At the PBEsol+SOC level, LiNiC2O6 (R-3) shows a density of states within about 0.2 eV of the Fermi energy of 0.440 states/eV per atom, a largest local spin magnetic moment μ_spin of 0.874 μ_B and a maximum magnitude of the site-projected orbital moment of 0.063 μ_B.

According to DFT (LDA), In4Al2Ba3 (C2/m) (at a pressure of 6 GPa) has a density of states within about 0.2 eV of the Fermi energy of 0.506 states/eV per atom.

At the DFT-PBEsol level, Co3Sc4 (R-3m) shows a density of states within about 0.2 eV of the Fermi energy of 0.584 states/eV per atom, a polycrystalline shear modulus in the Voigt-Reuss-Hill approximation of 40.26 GPa, a Hill-averaged Young's modulus of 106.9 GPa, an elastic constant C11 of 158.0 GPa, an elastic constant C12 of 73.08 GPa and an elastic constant C13 of 84.56 GPa.

According to DFT-r2SCAN, LuMn2Sn2 (I4/mmm) (remark: not the ground state) has a density of states within about 0.2 eV of the Fermi energy of 0.642 states/eV per atom and a largest local spin magnetic moment μ_spin of 3.637 μ_B.

According to r²SCAN-L, Ru2CeAs2 (I4/mmm) has a density of states within about 0.2 eV of the Fermi energy of 1.085 states/eV per atom, a spin polarisation near the Fermi level of 53.69 % and a largest local spin magnetic moment μ_spin of 0.838 μ_B.

At the DFT-r2SCAN level, BiAuMg (P63/mmc) shows a density of states within about 0.2 eV of the Fermi energy of 0.429 states/eV per atom.

According to AM05, MnZrGe (P-62m) (magnetic moments in a 120° arrangement) has a density of states within about 0.2 eV of the Fermi energy of 1.073 states/eV per atom, a largest local spin magnetic moment μ_spin of 2.228 μ_B and an energy difference ΔE with respect to the FM-initialised solution of 50.76 meV per Mn atom.

At the DFT-HSE06 level, ZnSc2Sb4 (P-4m2) shows a density of states within about 0.2 eV of the Fermi energy of 0.237 states/eV per atom.

At the DFT-PBEsol level, VB3 (R-3m) (-1.6% [1-100] uniaxial strain) shows a density of states within about 0.2 eV of the Fermi energy of 0.160 states/eV per atom, an energy relative to the unstrained structure of 3.460 meV atom⁻¹ and a uniaxial tensile stress (negative in compression) of -9.083 GPa.

At the DFT-r2SCAN level, EuRbSe2 (R-3m) shows a density of states within about 0.2 eV of the Fermi energy of 0.624 states/eV per atom, an average electron speed at the Fermi level of 1.602 10⁵ m/s, a spin polarisation near the Fermi level of 98.20 % and a largest local spin magnetic moment μ_spin of 6.185 μ_B.

At the DFT-r2SCAN level, AgPt5 (P4/mmm) shows a density of states within about 0.2 eV of the Fermi energy of 1.335 states/eV per atom.

According to DFT-HSE06, CoTi (Pm-3m) ((110) biaxial strain, ε = +2%) has a density of states within about 0.2 eV of the Fermi energy of 0.297 states/eV per atom, a spin polarisation near the Fermi level of 59.73 % and a largest local spin magnetic moment μ_spin of 1.644 μ_B.